{"formula": "ordered In0.5Ga0.5Se", "sg": "Cm, #8", "case": "2D form, 2L", "xc": "MACE-MPA-0+D3(BJ) (machine-learned potential)", "cleaving energy [J/m2]": 0.29}
{"formula": "double perovskite Ca3WO6", "case": "Cl_O center (site 3 of 3), 4.17% Cl-doped", "xc": "r2SCAN+rVV10", "net spin magnetic moment per cell [μB]": 1, "largest single-site spin moment (m_max) [μB]": 0.631}
{"formula": "YScSi3N4O3", "sg": "Cmm2, #35", "xc": "HSE06 hybrid DFT", "calculated energy band gap [eV]": 3.87}
{"formula": "ordered Sn0.25Si0.25Ge0.5", "sg": "I-42d, #122", "case": "(110) slab, H-capped slab of thickness 4.2 Å", "xc": "DFT (PBEsol)", "ionization potential (IP) [eV]": 4.97}